formula	space group	system	functional	result
OsSbTe	P21/c	-	an optimally tuned hybrid (PBE-based, with a spin-orbit correction)	calculated E_g^dir − E_g (optimally tuned hybrid) 0.31 eV
NbPd₈V₃	Pmmm	double counting: fixed, bands: r2scan, kelvin: 600	r2SCAN+DMFT at 600 K with a fixed double counting, paramagnetic	DMFT spectral gap in the paramagnetic state 0.0 eV; DMFT mass renormalization 1.38; Sommerfeld parameter γ per f.u. in dynamical mean-field theory (DMFT) 30.7 mJ/(mol K²); largest screened local moment along one axis from paramagnetic DMFT 0.59 Bohr magnetons; max. local √⟨m_z²⟩ (DMFT) 2.05 Bohr magnetons